RPBE run on tantalum mononitride (TaN) (P6̄m2), WC-type structure, in hydrostatic tension finished: mean stress σ_m in hydrostatic tension at 0.8% mean normal strain = 7.32 GPa, mean stress σ_m in hydrostatic tension at 2% mean normal strain = 16.8 GPa, mean stress σ_m in hydrostatic tension at 4% mean normal strain = 29.3 GPa, mean stress σ_m in hydrostatic tension at 6% mean normal strain = 38.4 GPa, mean stress σ_m in hydrostatic tension at 8% mean normal strain = 44.7 GPa, mean stress σ_m in hydrostatic tension at 10% mean normal strain = 48.8 GPa